{"formula": "AlCl3 adsorbed on bare monoclinic ZrO2(001)", "case": "coverage 0.93 per nm², reacted: split into AlCl2 (on O and Zr) and Cl (on Zr), 1 Al-Cl bond opened", "xc": "RPBE-D3//r²SCAN+rVV10", "remark": "not checked against measurements; counts from the monomer, though the vapour can be largely dimers; the surface is metastable, as it has a lower form; other products may be lower", "E_ads for reactive adsorption from the gas phase (negative if exothermic) [eV]": -3.91}
{"formula": "adsorbed WCl5 on bare Rh(111)", "case": "coverage 1.01 per nm², reacted: split into WCl4 (on Rh) and Cl (on Rh), 1 W-Cl bond opened", "xc": "vdW-DF2", "remark": "the same calculation in r2SCAN+rVV10 missed its lab check; the clean slab may have lower forms; other products may be lower", "E_ads for reactive adsorption from the gas phase (negative if exothermic) [eV]": -2.98}